First-principles data

Crystal & Case & Theory & Remark & Local s spin magnetization inside the PAW sphere [electrons] & Spin-up minus spin-down p occupancy of the atom's PAW sphere [electrons] \\
\hline
a-InGaZnO$_{4}$ model prepared by cooling at 3 K/ps & O atom (neighbours Ga at 1.92 Å (which has 4 O), Zn at 1.94 Å (4 O), Ga at 2.00 Å (4 O), Ga at 2.18 Å (5 O); 2.53 Å from the defect) at interstitial H (charge 0; as H on metal; nearest metals Zn at 1.8 Å, Zn at 2.1 Å, In at 2.6 Å, Zn at 2.8 Å and In at 3.1 Å) & r2SCAN meta-GGA & a learned potential made the glass; the structure isn't a minimum in HSE06; this form is never the stable one in HSE06 & 0.002 & 0.050 \\